Computed values

[PET-MAD, in a cluster expansion on structures that the potential relaxed and DFT didn't] Li5MgIn2 (space group R-3m, #166), pair: Li Mg (remark: not scaled to DFT): ordering energy by a learned potential's cluster expansion, scaled to DFT = -1 meV per atom